Simulation summary

We ran transition-state theory on r2SCAN+rVV10 on one N2 molecule in densified amorphous SiO2 (at one cell's bottleneck, in a ring of 9 Si and 9 O atoms, centred 2.12 Å from the nearest atom of the undisturbed glass, closest contact N to O 2.42 Å) (remark: not checked against measurements; the glass is a bond-switching model; uncertain by an order of magnitude or more; a real film may be far more permeable) and found that its log10(P in mol/m/s/Pa) for the given cell, dilute-gas regime, 25 °C is -50.8, its log10(P in mol/m/s/Pa) for the given cell, dilute-gas regime, 200 °C is -37.8, its log10(P in mol/m/s/Pa) for the given cell, dilute-gas regime, 400 °C is -31.2 and its log10(P in mol/m/s/Pa) for the given cell, dilute-gas regime, 900 °C is -24.4. We ran transition-state theory on PBE0-D3(BJ) on r2SCAN+rVV10 geometries on one H2 molecule in amorphous SiOCN containing 11 atomic percent hydrogen (modeled as Si40O40N18C10H14) (remark: not checked against measurements; the glass is a bond-switching model; uncertain by an order of magnitude or more; a real film may be far more permeable; in some cells the top is approximate, as no saddle converged, or one of the path's saddles is unconfirmed, so the barrier may be too low) and found that its log10 of the permeability coefficient in mol/(m·s·Pa) at infinite dilution and 25 °C, median over 5 simulation cells is -17.3, its log10 of the permeability coefficient in mol/(m·s·Pa) at infinite dilution and 200 °C, median over 5 simulation cells is -15.9 and its log10 of the permeability coefficient in mol/(m·s·Pa) at infinite dilution and 400 °C, median over 5 simulation cells is -15.1.